DFT results

Formula & Symmetry & System & Functional & Remark & Result \\
\hline
tetragonal Ta$_{2}$NbC$_{2}$Si & I4mm, No. 107 & $\mathrm{Hf_{Nb}}$, site fraction 1/5 & PBEsol & - & near-Fermi-level density of states (DOS, window half-width ≈ 0.4 eV) 0.340 states/eV per atom \\
In3Al2NAs4 & R3m & - & PET-OMAD-S (machine-learned potential) & without LO-TO splitting & top zone-centre optical mode 504 1/cm \\
trigonal InGaP$_{2}$ (indium gallium phosphide) & P3m1, No. 156 & (11$\bar{2}$0)-oriented surface, film thickness 8.1 Å & r2SCAN & doubtful: it includes the strain energy of another functional's geometry & γ$_{surf}$ 0.64 J/m2 \\
HfVSi4 & Amm2 & (010) surface, 5.4 Å film & WC & - & near-Fermi-level density of states (DOS, window half-width ≈ 0.2 eV) 0.740 states/eV per atom \\